DFT results

* HfCo6Zn5, (010) film, about 12 Å thick ({110} on the underlying cubic axes), with In for the outermost Zn: N12 density of states within about 0.2 eV of the Fermi level 0.972 states/eV per atom
* α-Ta5Si3 (I4/mcm): SOGGA density of states within about 0.4 eV of the Fermi level 0.379 states/eV per atom